At the SevenNet-0 (machine-learned potential) level, monoclinic Zn2Cd2SSe2Te (Cm) shows a bulk modulus K of 47 GPa.